First-principles data

## TaNbS4 [C2/m]
DFT-LDA results
remark: doubtful: it includes the strain energy of another functional's geometry
E_mix (ref. TaS2 and NbS2, both P63/mmc): -0.334 meV/atom